Calculated properties

- Pt substituting for Co at the CoSi2(001)/Si(001) interface with a half monolayer of Co, areal density 0.84 × 10¹⁴ cm⁻²: r²SCAN (remark: an idealized interface; this method failed its lab check) shift of the electron barrier (doped less clean) -0.05 eV
- hexagonal boron nitride (0001)/tungsten carbide (11-20) junction: r2SCAN+rVV10 (remark: an idealized interface; this method failed its lab check) inverse interface capacitance with relaxed ions -3.5 m²/F, added equivalent oxide thickness with relaxed ions -1.2 Å
- InAs0.125P0.875/In0.8125Al0.0625Ga0.125P heterostructure, pseudomorphic on InP(001): HSE06 + spin-orbit coupling electron barrier from the first layer into the second 0.154 eV, hole barrier from the first layer into the second 0.059 eV, calculated first layer's gap 1.234 eV, calculated second layer's gap 1.448 eV
- Al0.875Ga0.125As0.75P0.25/Ge on Ge(110): HSE06 + spin-orbit coupling (remark: this method failed a lab check: barrier for electrons) electron barrier from the first layer into the second -0.007 eV
- ruthenium aluminide (110)/tugarinovite-type molybdenum dioxide (100) interface: r2SCAN+rVV10 spacing 1.68 Å
- gallium(001) deposited on Cu2MgSiS4(110): r2SCAN+rVV10 with HSE06 band edges (remark: this method failed a lab check: a barrier's change between two metals on one substrate) electron barrier 1.91 eV, hole barrier 1.20 eV
- copper monotelluride (001)/tin(IV) fluoride (001) junction: r2SCAN+rVV10 (remark: this method failed a lab check: work of separation) work of separation 0.30 J/m²
- PrCd(111) deposited on hafnium disulfide (0001): r2SCAN+rVV10 with HSE06 band edges (remark: this method failed a lab check: a barrier's change between two metals on one substrate; 4f levels left out) electron barrier 0.26 eV, hole barrier 1.59 eV
- cadmium telluride (111)B/LSO(11-1) heterojunction: r2SCAN+rVV10 with HSE06 band edges valence offset (film less substrate) 2.98 eV, conduction offset (film less substrate) -2.25 eV
- MoAl5 in contact with 6H-SiC(000-1): r2SCAN with HSE06 band edges (remark: this method failed its lab check) electron barrier 1.96 eV, hole barrier 0.95 eV
- crystalline W3TiN4 gate electrode on a-HfO2, with 7 O/nm² at the interface: r2SCAN with HSE06 band edges (remark: a learned potential made the glass; doubtful) hole barrier 3.016 eV
- nickel(111)/zirconia(110) (polar orthorhombic hafnia type) interface: r2SCAN+rVV10 with HSE06 band edges electron barrier 2.26 eV; vs experiment: Ni on ZrO2 (cubic): Schottky barrier for electrons 2.04 eV (single crystal, (001) face, yttria-stabilised, about 0.5 monolayer Al at interface, from gap 5.80 eV minus hole barrier, XPS)